Computed values

When B2 HfRh is calculated with DFT (r2SCAN), the bulk modulus is 190 GPa.

When wittichenite BiCu₃S₃ is calculated with DFT (r2SCAN), the bulk modulus is 43 GPa.

We ran DFT (r2SCAN) on tetragonal scheelite BiO₄V and found that its bulk modulus is 139 GPa. When BiO4V (C2/c) is measured, the bulk modulus is 150 GPa.

We ran r2SCAN+rVV10 on SrNi₄As₂ (strontium nickel arsenide) (No. 166) and found that its bulk modulus is 117 GPa.